Computed values

compound & system & functional & remark & log10(r$_{net}$ / s⁻¹) per site at 150 °C, competing reactions neglected & log10(r$_{net}$ / s⁻¹) per site at 250 °C, competing reactions neglected & log10(r$_{net}$ / s⁻¹) per site at 350 °C, competing reactions neglected \\
\hline
amorphous SiO2 with 4.1 OH per nm² & reaction Mo(CO)6 → Mo(CO)5* + CO at a full inhibitor layer of (dimethylamino)trimethylsilane (bound by SiMe3(NMe2) + H* → SiC3H9* + C2H7N; 2.8 per nm²), 1.45 nm² cell, gas at 10 Pa & transition-state theory on optB88-vdW//r²SCAN+rVV10 & not checked against measurements; one patch of a glass that a learned potential made; the slab has a lower form; with estimated vibrations & -17.6 & -14.3 & -12.1 \\